DFT results

| formula | symmetry | case | method | remark | result |
|---|---|---|---|---|---|
| amorphous indium gallium zinc oxide with an atomic ratio of In:Ga:Zn = 1:3:6 | - | O atom (bonded to 2 Ga and 1 Zn at 1.83 to 1.94 Å), defect-free, melt-quenched sample 7 | r2SCAN with semicore states | such values missed their lab check; a learned potential made the glass | ¹⁷O C_Q 5.67 MHz |
| monoclinic (P21/c) HfO2 with Mg on 6.25% of the cation sites and Mo on 6.25% of the cation sites | - | stress-free, one quasi-random Hf28Mg2Mo2O64 cell | r²SCAN | - | ⟨ε^S⟩, static relative permittivity 19.6; minimum principal value of the static relative permittivity tensor at fixed strain 15.7; middle principal static relative permittivity at fixed strain 20.8; highest principal component of the static clamped-strain permittivity 22.3 |
| NH₂/NH-terminated β-Si₃N₄(0001) (6.0 NH₂ nm⁻², 6.0 NH nm⁻²) | - | reaction N-H* + Sb(NMe2)3 → N-Sb(NMe2)2* + HNMe2 (first ligand exchange), 1.50 nm² supercell | ωB97M-V//r2SCAN+rVV10 | not checked against measurements | adsorption energy before reaction (negative if bound) -0.74 eV; E_rxn (separated products vs. separated reactants) -0.63 eV; energy of the separated products relative to the separated reactants, at the best site found -0.67 eV; ΔE_rxn from the separated reactants to the adsorbed products, prior to desorption -0.12 eV |
| wurtzite AlN | - | Mn(Al) center, charge -1, spin 5/2, about C3v symmetry, nucleus: Al with 4 N at 1.84 to 1.91 Å, 3.08 Å from the atom with the most spin, mean of 3 alike | HSE | - | ²⁷Al nuclear quadrupole coupling constant (NQCC) -4.34 MHz; electric field gradient asymmetry parameter 0.54; net unpaired spin inside the atomic Voronoi polyhedron 0.008 electrons; integrated s spin density inside the atomic PAW sphere 0.001 electrons; p-orbital spin population in the atom's PAW sphere 0.002 electrons; d-orbital spin population in the atom's PAW sphere 0.002 electrons |
| sapphire (Al₂O₃) | - | nearest-neighbor F(O)–V(O) pair, overall spin moment 0 μB when the defect charge is +1, 1 μB when it is 0, metastable arrangement when it is +1 | r²SCAN | such energies were too low in their lab check | vertical defect-to-conduction-band transition energy, initial charge 0 2.99 eV; E_em for hole capture at q = 0 (vertical, if radiative) 4.16 eV |
| C dangling bond (three Si back bonds) near the interface of SiO₂ with the polar faces of 4H-SiC | - | 0.8 Å into the 4H-SiC from interface 2, the C face, (000-1), of 4H-SiC against SiO2, total charge 0, reaction: C-H → bare C + H in a nearby bond | HSE | one path at one site in one model; this method missed its lab check | forward energy barrier 3.76 eV; backward barrier 0.22 eV; energy change of the reaction (products minus reactants) 3.54 eV |
| monoclinic (P21/c) HfO2 with Y on 6.25% of the cation sites and Mo on 3.12% of the cation sites | - | stress-free, one quasi-random Hf29Y2MoO64 cell | r²SCAN | not checked against measurements | shortest pseudocubic lattice parameter 5.127 Å; intermediate-length cell edge in the pseudocubic setting 5.194 Å; longest pseudocubic lattice parameter 5.310 Å |
| amorphous indium gallium zinc oxide with an atomic ratio of In:Ga:Zn = 2:1:2 | - | In atom (bonded to 6 O at 2.10 to 2.33 Å), defect-free, melt-quenched sample 7 | LAK on r2SCAN geometries | such values missed their lab check, which had only other elements; a learned potential made the glass | QCC C_Q for In-115 -217 MHz |
| elementary step MoCl₅* → MoCl₄* + Cl* on Al-covered Mo(110) with 14.3 preadsorbed Al atoms per nm² | - | supercell area of 1.12 nm² | harmonic transition-state theory on rev-vdW-DF2 | this method missed its lab check on clean surfaces' barriers; may be too fast, as any rise to the separated fragments isn't counted | base-10 logarithm of the reactive sticking coefficient at 300 °C 0.0 |
| monoclinic HfO₂ | P2₁/c, #14 | nearest-neighbor W(Hf)–V(O) pair, on the 3-fold Hf-coordinated O site (mean O–Hf 2.08 Å), magnetic moment 2 μB in the +2 charge state and 1 μB in the +1 state, metastable configuration for charges +2 and +1 | DD-r2SCAN | the host also self-traps holes; such values missed their lab check | luminescence band width at 0 K for capture of a hole by the defect with charge +1 0.46 eV |
| amorphous indium gallium zinc oxide with an atomic ratio of In:Ga:Zn = 5:1:3 | - | O atom (neighbours Zn at 2.02 Å (which has 4 O), In at 2.04 Å (4 O), Zn at 2.13 Å (4 O), In at 2.23 Å (6 O); 2.51 Å from the defect) at an O vacancy (charge +2; the missing O was bonded to 2 In and 2 Zn; nearest metals In at 2.1 Å, Zn at 2.2 Å, In at 2.6 Å, Zn at 2.8 Å and In at 3.4 Å) | r²SCAN | such values missed their lab check; a learned potential made the glass | ¹⁷O C_Q 3.63 MHz; quadrupolar asymmetry parameter η_Q 0.36 |
| amorphous In-Zn oxide (In:Zn = 1:2) | - | Zn atom (bonded to 4 O; 3.70 Å from the defect) at an O vacancy with one H 3.9 Å away (charge -1; as H on metal; the missing O was bonded to 1 In and 3 Zn; the metals nearest to the vacant site are In at 1.7 Å, Zn at 1.8 Å, In at 2.4 Å, In at 2.5 Å and Zn at 3.2 Å) | r²SCAN | such values missed their lab check; a learned potential made the glass; it may ionize in a larger cell; metals trap two of the electrons, and in HSE06 such forms are almost never as stable as charge +1; includes a lasting rearrangement of the glass; the sign means little, as η is near 1 | electric quadrupole interaction constant C_Q(⁶⁷Zn) -16.9 MHz; quadrupolar asymmetry parameter η_Q 0.99 |
| bare wurtzite ZnO(10-10) | - | reaction Zn* + Hdmae(g) → Zn(dmae)* + H* (on O) (dmae = 2-dimethylaminoethoxide) at a top Zn atom (originally bonded to 3 O), 1.34 nm² cell | rev-vdW-DF2//r2SCAN+rVV10 | not checked against measurements | ΔE_rxn for the ligand-uptake step -2.26 eV |
| Ga₂O₃ (amorphous) | - | one triplet O2 molecule | transition-state theory on PBE0-D3(BJ) on r2SCAN+rVV10 geometries | not checked against measurements; a learned potential made the glass; the search can miss sites where the gas takes an electron or reacts; uncertain by an order of magnitude or more; a real film may be far more permeable; in some cells the gas only turns or shifts at the saddle, or the gas is partly an ion, which semilocal DFT favours, or some of the gas's spin passes to the glass, or the barrier is only a lower bound for its path, or a lower path may be missing | log10 of the permeability coefficient in mol/(m·s·Pa) at infinite dilution and 25 °C, median over 5 simulation cells -78.5; log10 of the permeability coefficient in mol/(m·s·Pa) at infinite dilution and 200 °C, median over 5 simulation cells -55.4; log10 of the permeability coefficient in mol/(m·s·Pa) at infinite dilution and 400 °C, median over 5 simulation cells -43.6 |
| bixbyite In₂O₃ | - | nearest-neighbor Ga(In)–Si(In) pair, charge +1, C1 symmetry, local vibrational mode: the 3rd highest of 4 found about its light atoms | RPBE at r2SCAN's lattice | its lab check passed, but had no case like this | harmonic vibrational wavenumber 710 cm⁻¹ |
| Si(100)-(2×1), with one NH2 and one H on each dimer, and every NH2 on the same side of the row | - | band of the scissor of NH2 bonded to Si (2 modes per cell) at the reacting site before the step N-H* + Hf(NEtMe)4 → N-Hf(NEtMe)3* + HNEtMe, 1.2 nm² cell | GGA-PBEsol | not checked against measurements | per-cell infrared absorption intensity for light polarized normal to the surface 18 km/mol |
| HfC | Fm-3m | Fe migration by the vacancy mechanism, on C's site, paired with a vacancy of C | r²SCAN | this method missed its lab check | activation energy of diffusion at a fixed vacancy concentration 2.70 eV |
| OH(ads) on HfSi(210) (Si-term., b < c < a) | - | - | rev-vdW-DF2 | - | minimum bond length from adsorbed-species oxygen to surface hafnium 1.92 Å; O–H bond length in the adsorbate 0.96 Å |
| quartz-type GeO₂ | - | Hᵢ center, total magnetic moment 1 μB for q = 0 and 0 μB for q = -1 | HSE | one charge is never the lowest (negative U) | mass-weighted lattice relaxation ΔQ between the 0 and -1 charge states 9.29 amu^½ Å; maximum ionic displacement between the 0 and -1 charge states 0.88 Å |
| the reaction Al(CH3)3* → Al(CH3)2* + CH3* on Al/Sc-terminated Al3Sc(111) precovered with 3.0 (Cp) per nm² | - | 2.03 nm² cell | rev-vdW-DF2 | this method puts whole depositions too far uphill; the surface itself rearranges; may include a further rebuilding of the surface | ΔE_r (each adsorbed species calculated separately) -0.43 eV |
| VN | P-6m2 | Cl migration by the interstitial mechanism, at rest Cl takes a site of N and pushes that atom out, in the slowest direction, within the (001) plane | PBEsol + harmonic transition-state theory on rescaled r2SCAN geometries and vibrations | not checked against measurements; the lowest interstitial has a host atom off its site, which may take a high barrier to reach; in the undisturbed crystal it would dissolve less, bind to vacancies much more strongly and perhaps move faster; the small cell strains the interstitial, raising its energy; the small cell strains the saddle, raising its energy; one saddle of the network is mostly a move of host atoms, with an assumed prefactor; a lower path may have been missed; most of the impurity would be trapped at vacancies, so a measured diffusivity would be lower | log₁₀ D (D in m²/s) at 100 °C -74.5; log₁₀ D (D in m²/s) at 400 °C -44.2; log₁₀ D (D in m²/s) at 800 °C -30.2; diffusion activation energy Q (from the slope of the Arrhenius plot at 400 °C) 5.03 eV; base-10 logarithm of the Arrhenius prefactor for diffusion in m²/s at 400 °C -6.5 |
| As₂Se₃ (amorphous) | - | reaction As-As + H2 → As-H + H-As of one molecule with one As-As bond, at one 2.54 Å bond picked for a low product, with the attacked As bonded to 2 Se and 1 As, and the leaving As to 2 Se and 1 As at angles of 84° and 114° to the bond, with the molecule beside it, before it reacts | r2SCAN+rVV10 | a learned potential made the glass | Bader charge on As at the site of attack 0.32 e; partial charge (Bader) on the leaving As 0.35 e; partial charge (Bader) on the attacking H of the molecule -0.01 e; QTAIM charge of the transferred H atom -0.02 e |
| a shorted capacitor of polar (Pca21) Hf0.5Zr0.5O2 (111) between Rh(111) electrodes | - | 6 cation planes thick, ordered alloy, fcc Rh strained to fit the film, abrupt single-domain model, polarization counted from cubic fluorite, with 1/2 H added for each outermost cation at its top interface | LDA on r2SCAN+rVV10 geometries | not checked against measurements; such voltages were far off in lab checks, mostly with the wrong sign | V_bi at D = 0 (top electron barrier minus bottom) 0.03 V |
| hexagonal GaN | - | Pt(Ga) center, charge +1, spin 1, about Cs symmetry, nucleus: Ga with 4 N at 1.93 to 1.99 Å, 3.24 Å from the atom with the most spin, mean of 2 alike | PBEsol on HSE06 geometries | the ground state is unsure; the isotropic part lacks core polarization | ⁶⁹Ga isotropic hyperfine coupling 16.7 MHz; b(⁶⁹Ga) (axial hf term, A∥ = a + 2b) 2.43 MHz |